Simulation summary

Task: estimate the PBEsol + Boltzmann transport with a constant mean free path result for hexagonal Sc2Ru12P7 [P-6, no. 174] (r2SCAN-relaxed structure) (remark: the same calculation in r2SCAN missed its lab check; so anisotropic that a polycrystal's value can lie far from the mean).
Answer: effective carrier density derived from the magnitude of the averaged Hall coefficient at 295 K 1.69 ×10²² cm⁻³ and Hall mobility per nm of mean free path at 295 K 1.40 cm2/V·s

Task: estimate the transition-state theory on optB88-vdW//r2SCAN+rVV10 result for (1-ethyl-1,4-cyclohexadiene)(ethylbenzene)ruthenium adsorbed on a full inhibitor layer of bis(dimethylamino)dimethylsilane (bound by SiMe2(NMe2)2 + H* → SiC4H12N* + C2H7N; 2.1 per nm²) on amorphous SiO2 with 4.1 OH/nm² (surface cell area 1.45 nm²) (remark: not checked against measurements; one patch of a glass that a learned potential made; the slab has a lower form; with estimated vibrations).
Answer: activation energy for molecular desorption from the Arrhenius equation at 250 °C 1.10 eV, log10 of the molecular desorption rate constant in s⁻¹ at 150 °C 6.0, log10 of the molecular desorption rate constant in s⁻¹ at 250 °C 8.5 and log10 of the molecular desorption rate constant in s⁻¹ at 350 °C 10.2

Task: estimate the optB88-vdW//r2SCAN+rVV10 result for the reaction MoF6 → MoF5* + F* on amorphous Al2O3 with 7.2 × 10¹⁴ F atoms/cm² (surface cell area 1.11 nm²) (remark: r2SCAN+rVV10 missed its lab check on barriers; one patch of a glass that a learned potential made; the slab has a lower form).
Answer: transition-state energy relative to the separated reactants -1.86 eV

Task: estimate the ωB97M-V//PBE0-D3(BJ) result for the gas-phase reaction TaCl5 + H2S → TaCl4(SH) + HCl (remark: not checked against measurements).
Answer: enthalpy change of the reaction at 298 K 25.9 kJ mol⁻¹, ΔG_r at 298 K and 1 bar 25 kJ mol⁻¹, ΔG_r at 500 K and 1 bar 24 kJ mol⁻¹ and ΔG_r at 700 K and 1 bar 23 kJ mol⁻¹

Q: What does LDA give for monoclinic P21/c ZrO2 co-doped with Ga (6.25%) and Ta (6.25%) on the cation sublattice (zero stress, one Zr28Ga2Ta2O64 special quasirandom structure (SQS)) (remark: not checked against measurements)?
A: The energy relative to the polar orthorhombic Pca2_1 phase is -36.6 meV per formula unit.

Task: estimate the transition-state theory on r2SCAN+rVV10 result for a F adatom on Cu(111) (remark: this method missed its lab check on barriers; only a scale, as the barrier is under 3 kT).
Answer: hop frequency per pathway in the easiest direction at 250 °C 2.7e+11 s⁻¹ and hop frequency per pathway in the easiest direction at 400 °C 4.8e+11 s⁻¹

Task: estimate the r²SCAN result for rhombohedral LiNbO3 [R3c, no. 161] (structure type LiNbO3, tensile axis ∥ [10-1-1], other σ_ij = 0).
Answer: separation of the niobium–oxygen neighbours most extended by the load at 0% applied tensile strain 2.135 Å, separation of the niobium–oxygen neighbours most extended by the load at 1% applied tensile strain 2.174 Å, separation of the niobium–oxygen neighbours most extended by the load at 2.5% applied tensile strain 2.235 Å, separation of the niobium–oxygen neighbours most extended by the load at 5% applied tensile strain 2.336 Å, separation of the niobium–oxygen neighbours most extended by the load at 7.5% applied tensile strain 2.440 Å and separation of the niobium–oxygen neighbours most extended by the load at 8.8% applied tensile strain 2.493 Å

Task: estimate the vdW-DF2 result for octafluorocyclobutane adsorbed on TiN(111), with a full layer of O in the places of the next N (coverage 1.08 × 10¹⁴ cm⁻², molecular state) (remark: not checked against measurements; an idealized termination).
Answer: electronic adsorption energy ΔE_ads, exothermic negative -0.37 eV

Q: What does HSE06 ΔSCF on r2SCAN geometries give for hydrogen at an interstitial site adjacent to a phosphorus-on-nitrogen substitution (H_i–P_N) in GaN (charge +1, atom: P with 4 Ga at 2.18 to 2.25 Å, part of the defect) (remark: such values missed their lab check, which had only other elements)?
A: The P 2p XPS chemical shift vs. P on the Ga site (q = +2) is -5.54 eV.

Task: estimate the HSE06 on r2SCAN geometries result for an O atom (bonded to 1 In and 3 Zn; 2.52 Å from the defect) at interstitial H (charge -1; as a hydroxyl; nearest metals Zn at 2.4 Å, Zn at 2.4 Å, In at 2.6 Å, Zn at 2.7 Å and Zn at 2.7 Å) in amorphous multicomponent oxide with In, Ga and Zn cations in a mole ratio of 1:3:6 (remark: such values missed their lab check; a learned potential made the glass; metals trap two of the electrons, and in HSE06 such forms are almost never as stable as charge +1).
Answer: ¹⁷O quadrupole coupling constant (C_Q) 1.24 MHz

Q: What does r²SCAN give for an O vacancy with added S near the interface of amorphous SiO2 on amorphous InGaZnO4 (model 2) (1.3 Å into the amorphous InGaZnO4 from interface 2) (remark: one site in one model; a lower structure may be missing; includes a wider rearrangement of the stack; an unsure charge correction; its depth differs with its charge; not checked against measurements)?
A: The passivation reaction energy (negative if exothermic) exchanging atoms with orthorhombic S8 (Fermi level at mid-gap of amorphous InGaZnO4) is -0.17 eV and the energy change on passivating with H2S and liberating H2 (negative if exothermic), E_F at mid-gap of amorphous InGaZnO4 is 0.12 eV.

Task: estimate the PBE0-D3(BJ)//ωB97X-D3(BJ) result for the gas-phase bond fission of CF3 yielding CF2 + F (remark: not checked against measurements).
Answer: energy required to break the bond at T = 0 K 3.86 eV

Task: estimate the r²SCAN result for wurtzite-type GaN with boron substituted on 20.8% of the cation sites (0 GPa, one Ga38B10N48 quasirandom supercell, lowest of the unconstrained ferroelectric switching paths found, 48 formula units) (remark: not checked against measurements).
Answer: energy barrier for polarization reversal 110.7 meV per formula unit

Task: estimate the HISS + transition-state theory with a kT/h prefactor result for an O vacancy near the interface of amorphous Al2O3 on amorphous InGa3Zn2O8 (5.1 Å into the amorphous Al2O3 from interface 2, total charge +2, reaction: H in the O vacancy + H on a nearby anion → the vacancy + H2) (remark: one path at one site in one model; the H2 is bound to the site; the reactants have a lower arrangement; not checked against measurements).
Answer: log10 of the forward rate constant (s⁻¹) from the ZPE-corrected barrier at 125 °C 4.1 and log10 of the forward rate constant (s⁻¹) from the ZPE-corrected barrier at 400 °C 7.9

Task: estimate the LAK on r2SCAN geometries result for an In atom (neighbours O at 2.04, 2.08, 2.19 and 2.28 Å; nearest metal Ga at 2.83 Å; 1.82 Å from the defect) with the most spin in its sphere at an O vacancy (charge +1; the missing O was bonded to 2 In and 1 Ga; nearest metals In at 1.8 Å, Ga at 2.0 Å, Zn at 3.0 Å, In at 3.1 Å and Ga at 3.4 Å) in low-density a-InGaZnO4 model with ρ = 4.75 g·cm⁻³ (remark: not checked against measurements; a learned potential made the glass; the isotropic part lacks core polarization; this form is never the stable one in HSE06).
Answer: isotropic hyperfine constant A_iso of ¹¹⁵In 1763 MHz, principal ¹¹⁵In hyperfine coupling constant of least magnitude 1673 MHz, principal ¹¹⁵In hyperfine coupling constant of intermediate magnitude 1678 MHz and ¹¹⁵In hyperfine interaction along the principal axis of strongest coupling 1937 MHz

Task: estimate the RPBE//rev-vdW-DF2 result for the surface reaction SiCl3N(CH3)2_ads → N(CH3)2_ads + SiCl3_ads on Mo5Si3(110), Si termination (remark: not checked against measurements).
Answer: Δ_rE for separately adsorbed species -0.56 eV

Task: estimate the HSE06-D3(BJ)//r2SCAN+rVV10 result for the reaction NH2* + aniline → NHPh* + NH3 (surface group's replacement) on (10-10)-oriented AlN functionalized with a single NH2 at every surface Al site and a single H at every surface N site (cell area 0.93 nm²).
Answer: E_LUMO − E_vac of the slab after reaction, with any gaseous byproduct removed -1.34 eV

Task: estimate the B2GP-PLYP-D3(BJ)//ωB97X-D3(BJ) result for the gas-phase dissociative electron attachment e⁻ + MoCpH(CO) → MoCp(CO)⁻ + H (remark: not checked against measurements; a ground state's spin is unsure).
Answer: minimum energy thermochemically required for the reaction at 0 K 2.05 eV

Task: estimate the HSE06 on r2SCAN+rVV10 geometries result for AlN with dual cation substitution by Mg (25%) and Ta (12.5%) in the layered-hexagonal (h-BN-type) phase, layers held planar (wz (0001) in-plane lattice, ε_∥ = +2%, 1 SQS, Al30Mg12Ta6N48) (remark: not checked against measurements).
Answer: relative energy (wurtzite film = 0) 107.5 meV per formula unit

Q: What does HSE give for P on C's site next to interstitial N in 4H-SiC [P63mc] (in its lowest form at each charge) (remark: the pair may not be bound; not checked against measurements)?
A: The variation in defect formation energy with Fermi level at the top of the valence band, charge state +2, isotropic volume change of -1.5% is 397 meV, the variation in defect formation energy with Fermi level at the top of the valence band, charge state +2, isotropic volume change of +1.5% is -387 meV, the change in defect formation energy at -2% biaxial strain in the (001) plane for charge state +2, with the Fermi level at the VBM is 1502 meV, the change in defect formation energy at +2% biaxial strain in the (001) plane for charge state +2, with the Fermi level at the VBM is -1149 meV, the formation energy at -1% strain under [100] uniaxial stress relative to the unstrained crystal, charge state +2, energetically most favourable orientation, Fermi level at the valence band maximum is 301 meV and the formation energy at +1% strain under [100] uniaxial stress relative to the unstrained crystal, charge state +2, energetically most favourable orientation, Fermi level at the valence band maximum is -254 meV.

Task: estimate the LC-ωPBE-D3(BJ)/SMD//B3LYP-D4 result for the reaction of H3O⁺(aq) with the Ga2O3 model cluster Ga(OH)F(H2O)-OGa(OH)2(H2O) that hydrolyzes the Ga–O bond (3 additional explicit water molecules, 1 M etchant, hydrolysis) (remark: this method missed its lab check; the change with temperature is unreliable; the metal has fewer neighbors than in many solids, so may react far more easily than its film; the metal may hold too few waters; ωB97M-V's barriers on metals are below measured ones; forms with a further bridge, which can be much lower, were left out).
Answer: log10 of the Eyring rate constant per bond (s⁻¹) at 80 °C and 1 M etchant 6.1 and log10 of the Eyring rate constant per bond (s⁻¹) at 160 °C and 1 M etchant 5.1

Q: What does r2SCAN+rVV10 give for an unsupported (100) nanosheet comprising 8 cationic layers of t-HfO2 (P42/nmc) (Miller indices referred to a 3.6 × 3.6 × 5.2 Å cell, NH substituted for O, 1 per 37 Å² surface cell on each side) (remark: not checked against measurements; the film left that phase as it relaxed, and what it became depends on the search; sensitive to the arrangement of H)?
A: The absolute electrostatic potential energy difference between the vacuum regions on either side of the slab is 0.00 eV.

Q: What does HSE06-D3(BJ)//r2SCAN+rVV10 give for a neutral As atom on Si's site in clean Si(001)-2×1, with its top layer of Sb (2.36 nm² cell) (remark: r2SCAN+rVV10 missed its lab check; its electronic state is in doubt)?
A: The segregation energy from the ninth to the second atomic layer, negative if favourable is -0.04 eV, the E(layer 3, between dimer rows) − E(layer 9) is 0.14 eV, the segregation energy from the ninth to the fourth atomic layer (between the dimer rows), negative if favourable is 0.09 eV, the energy of the atom in the fourth layer under a dimer row relative to the ninth layer is 0.00 eV and the energy of the atom in the sixth layer relative to the ninth layer is -0.01 eV.

Q: What does r²SCAN give for an H atom (neighbours Ga at 1.74 Å (which has 4 O), In at 2.25 Å (5 O), In at 2.36 Å (5 O); nearest O at 2.56 and 2.66 Å) at an O vacancy holding one H (charge +1; as H on metal; the missing O was bonded to 3 In and 1 Ga; nearest metals Ga at 1.8 Å, In at 2.2 Å, In at 2.3 Å, In at 2.3 Å and In at 3.4 Å) in amorphous multicomponent oxide with In, Ga and Zn cations in a mole ratio of 5:1:3 (remark: such values missed their lab check, which had only other elements; a learned potential made the glass)?
A: The ²H quadrupolar coupling constant (C_Q) is 0.043 MHz and the asymmetry parameter η of the electric field gradient tensor is 0.15.